DFT results

V_P + H near the interface of In0.5Ga0.5As strained to the in-plane lattice of InP(001), d_int = 2.3 Å (in InP, from interface #1) | HISS (remark: one site in one model; not checked against measurements) | E_bind of H (isolated-atom reference, positive = stable against loss of the atom), same charge +2 with and without the atom: 2.86 eV | E_bind of H (isolated-atom reference, positive = stable against loss of the atom), same charge +1 with and without the atom: 1.94 eV | E_bind of H (isolated-atom reference, positive = stable against loss of the atom), same charge 0 with and without the atom: 2.56 eV | E_bind of H (isolated-atom reference, positive = stable against loss of the atom), same charge -1 with and without the atom: 2.12 eV | energy gain upon attaching an isolated hydrogen atom with the electron chemical potential at the VBM of In0.5Ga0.5As: 2.61 eV | E_bind(H) (isolated-atom reference, exothermic positive, EF at midgap of In0.5Ga0.5As): 2.20 eV
an N vacancy with added H near the interface of h-BN on monolayer MoS2, 1.8 Å into the h-BN from interface 1 | r2SCAN+rVV10 (remark: one site in one model; includes a wider rearrangement of the stack; not checked against measurements) | H binding energy vs. the free atom, positive when bound, EF at the 1L-MoS2 VBM: 2.74 eV
Ga vacancy with added H near the interface of amorphous SiO2 on β-Ga2O3(-201), β-Ga2O3, d = 2.5 Å from interface 1 | r²SCAN (remark: one site in one model; not checked against measurements) | E_bind of H (isolated-atom reference, positive = stable against loss of the atom), same charge -1 with and without the atom: 4.29 eV | E_bind of H (isolated-atom reference, positive = stable against loss of the atom), same charge -2 with and without the atom: 5.12 eV | binding energy (positive if bound) relative to a free H atom (Fermi level at mid-gap of β-Ga2O3): 4.82 eV | binding energy (positive if bound) relative to a free H atom (Fermi level at the CBM of β-Ga2O3): 3.79 eV
an O vacancy with added H near the interface of amorphous Al2O3 on bixbyite In2O3(001), 0.0 Å into the amorphous Al2O3 from interface 2 | HSE (remark: one site in one model; includes a wider rearrangement of the stack; a lower structure may be missing; the passivant doesn't stay bonded at the defect; not checked against measurements) | binding energy relative to an isolated H atom (positive when bound) with the Fermi level at the valence band maximum of bixbyite In2O3: 5.40 eV | H removal energy referenced to the free atom at EF = (Ec + Ev)/2 of bixbyite In2O3 (positive if bound): 4.10 eV
an O dangling bond (backed by two Al) with added H near the interface of amorphous Al2O3 on monolayer MoS2, 1.2 Å into the amorphous Al2O3 from interface 1 | r2SCAN+rVV10 (remark: one site in one model; includes a wider rearrangement of the stack; a lower structure may be missing; not checked against measurements) | E_bind of H (isolated-atom reference, positive = stable against loss of the atom), same charge 0 with and without the atom: 5.27 eV | H binding energy vs. the free atom, positive when bound, EF at the 1L-MoS2 VBM: 5.27 eV
missing O atom with H added, near the boundary of amorphous HfO2 on amorphous Al2O3, a-Al2O3 side of interface 1, d = 0.9 Å | HSE (remark: one site in one model; a lower structure may be missing; the passivant doesn't stay bonded at the defect; a nearby site is lower; a lower state of another sort isn't counted; includes a wider rearrangement of the stack; its depth differs with its charge; not checked against measurements) | detachment energy of hydrogen as a free atom when the Fermi level lies at the valence band edge of amorphous HfO2: 4.98 eV
N dangling bond + H, backed by two Si, near the interface of Si3N4 on polar Al0.25Ga0.75N faces, 3.4 Å from the N-face Al0.25Ga0.75N (000-1) interface (interface 2) into the amorphous Si3N4 | HISS (remark: one site in one model; a lower structure may be missing; not checked against measurements) | E_bind(H) (isolated-atom reference, exothermic positive, EF at midgap of Al0.25Ga0.75N): 4.51 eV | hydrogen binding energy referenced to the isolated atom in the n-type limit (Fermi energy at the CBM of Al0.25Ga0.75N, positive if favorable): 2.28 eV
P_Si–H complex near the Si(001)/HfSiO4 interface, distance from interface 1 3.2 Å, within Si, upper (001) face adjoining HfSiO4 | HISS (remark: one site in one model; its depth differs with its charge; not checked against measurements) | E_bind of H (isolated-atom reference, positive = stable against loss of the atom), same charge +1 with and without the atom: 1.28 eV | binding energy Eb with respect to a free H atom (EF at the Si VBM, Eb > 0 if bound): 2.73 eV | binding energy relative to an isolated H atom with the Fermi level at Si midgap (positive = bound): 2.02 eV
C on O's site with added H near the interface of amorphous Al2O3 on β-Ga2O3(-201), β-Ga2O3, d = 0.8 Å from interface 1 | r²SCAN (remark: one site in one model; the defect moves or rebonds away from this site; the passivant doesn't stay bonded at the defect; an unsure charge correction; not checked against measurements) | binding energy (positive if bound) relative to a free H atom (Fermi level at the VBM of β-Ga2O3): 4.08 eV
S at the Si site with added H near the SiO2/Si(001) interface, interface structure 3, z = 3.7 Å into Si, with z = 0 at interface 1 | HISS (remark: one site in one model; not checked against measurements) | E_bind of H (isolated-atom reference, positive = stable against loss of the atom), same charge +1 with and without the atom: 2.99 eV | E_bind of H (isolated-atom reference, positive = stable against loss of the atom), same charge 0 with and without the atom: 2.52 eV | binding energy Eb with respect to a free H atom (EF at the Si VBM, Eb > 0 if bound): 2.99 eV | binding energy relative to an isolated H atom with the Fermi level at Si midgap (positive = bound): 2.99 eV | hydrogen binding energy referenced to the free atom for a Fermi level at the silicon conduction band edge (positive when bound): 2.61 eV
B_Si–H complex near the Si(001)/HfO2 interface, distance from interface 1 3.1 Å, within Si, upper (001) face adjoining HfO2 | r²SCAN (remark: one site in one model; the passivant doesn't stay bonded at the defect; its depth differs with its charge; not checked against measurements) | binding energy Eb with respect to a free H atom (EF at the Si VBM, Eb > 0 if bound): 2.48 eV | binding energy relative to an isolated H atom with the Fermi level at Si midgap (positive = bound): 2.10 eV | hydrogen binding energy referenced to the free atom for a Fermi level at the silicon conduction band edge (positive when bound): 1.72 eV
an O vacancy with added H near the interface of amorphous Al2O3 on amorphous SiO2, 5.2 Å into the amorphous Al2O3 from interface 1 | HSE (remark: one site in one model; includes a wider rearrangement of the stack; a lower structure may be missing; the passivant doesn't stay bonded at the defect; its depth differs with its charge; not checked against measurements) | detachment energy of hydrogen as a free atom when the Fermi level lies at the valence band edge of amorphous Al2O3: 6.01 eV | binding energy with respect to atomic H (positive = exothermic binding) at EF = EV + Eg/2 of amorphous Al2O3: 3.29 eV